With HSE06, we obtain for F on C's site next to Ti on Si's site in 4H-SiC in P63mc (4H polytype, charge 0, spin 1/2, on the hexagonal site of Si and the quasi-cubic site of C, about Cs symmetry, nucleus: Si with 4 C at 1.86 to 1.91 Å, 3.09 Å from the atom with the most spin, mean of 2 alike) (remark: the isotropic part lacks core polarization) a Fermi-contact hyperfine coupling a for silicon-29 of -7.64 MHz and an anisotropic HF interaction constant b for ²⁹Si (defined by A∥ = a + 2b) of 0.35 MHz.